DFT results

Within HSE06 hybrid DFT, a substitutional W impurity at the Ga site (W_{Ga}) in GaAs (charge +1, spin 1, about Td symmetry, nucleus: As with 4 Ga at 2.45 to 2.46 Å, 4.72 Å from the atom with the most spin, mean of 12 alike) is found to have a ⁷⁵As nuclear quadrupole coupling constant of -4.29 MHz, a quadrupole asymmetry parameter of 0.73, a spin density integrated over the atom's Voronoi cell of 0.004 electrons and a p-projected spin magnetization within the atom's PAW sphere of 0.002 electrons.